Computed values

- InGaZnO4 (amorphous, low density, 5.24 g/cm³), H atom (of a hydroxyl; nearest O at 0.966 and 2.39 Å; its O has Zn at 1.96 Å (which has 4 O), In at 2.13 Å (5 O)) at interstitial H (charge +1; as a hydroxyl; nearest metals Zn at 2.5 Å, In at 2.7 Å, Ga at 3.2 Å, Ga at 3.4 Å and Zn at 3.5 Å): DFT (r2SCAN) (remark: such values missed their lab check, which had only other elements; a learned potential made the glass) quadrupole coupling C_Q of ²H 0.301 MHz, field-gradient asymmetry η 0.03